Calculated properties

a rocksalt TiN(001) slab (film thickness 8.5 Å) was studied in LDA (VWN), where its density of states N(E) averaged over approximately EF ± 0.2 eV equals 0.530 states/eV per atom.
β-Hg was studied in LDA, where its density of states N(E) averaged over approximately EF ± 0.2 eV equals 0.239 states/eV per atom and its mean magnitude of the group velocity on the Fermi surface equals 11.56 10⁵ m/s.